Computed values

crystal & symmetry & theory & volume [Å³/atom] \\
\hline
MgBePH & P3m1 & HSE12 & 12 \\
In$_{2}$Ga$_{3}$As$_{4}$Sb & I$\bar{4}$m2 & PET-MAD-S 1.6 (machine-learned potential) & 26 \\
LuC$_{3}$O$_{6}$H$_{3}$ & R3m & GGA-PBEsol & 9 \\
rubidium indium bismuth iodide (Rb2InBiI6) & R3, #146 & r²SCAN & 49 \\